First-principles data

With PET-OMat-S (machine-learned potential), we obtain for NaBaAgVSe₄ (I-4) a formation energy per atom of -1.0 eV atom⁻¹. With LDA, we obtain for Re₃Si₄ (I4/mmm) (remark: doubtful: it includes the strain energy of another functional's geometry) a formation energy per atom of -0.3 eV atom⁻¹.